Calculated properties

F$_8$Na$_2$NpPb [Pmmm, #47] by r²SCAN+U => cell volume per atom 14.9 Å3/atom
Br$_6$CaSr$_2$ [P4$_2$/mnm, #136] by r²SCAN+rVV10 => cell volume per atom 36.6 Å3/atom
MoV [Pm-3m, #221] by DFT (r2SCAN) => cell volume per atom 14.3 Å3/atom
Cl$_6$Ge$_2$InNa [C2/c, #15] by r²SCAN+rVV10 => cell volume per atom 28.1 Å3/atom
CaIr3Ga2 [P6/mmm] by DFT (r2SCAN) => cell volume per atom 17.2 Å3/atom
Y2PdPt3Ge4 [P-4m2] by DFT (r2SCAN) => cell volume per atom 18.4 Å3/atom
Fe$_8$HfSc$_3$ [R3m, #160] by DFT (r2SCAN) => cell volume per atom 14.5 Å3/atom
C$_8$H$_{20}$BiCuI$_5$N [P-1, #2] by r²SCAN+rVV10 => cell volume per atom 13.6 Å3/atom